Simulation summary

[r²SCAN+rVV10] a-SiO2 (normal density, bond-switching model), one CO molecule, at one cell's bottleneck, in a ring of 8 Si and 8 O atoms, centred 2.01 Å from the nearest atom of the undisturbed glass, closest contact C to O 2.48 Å (remark: not checked against measurements; the glass is a bond-switching model): bottleneck energy of the easiest permeation path through the glass, relative to the permeant in vacuum = 0.90 eV, migration barrier from the lowest-energy site to the highest saddle point on the most favorable path through the glass = 1.22 eV, change in the permeation barrier due to zero-point motion = 0.05 eV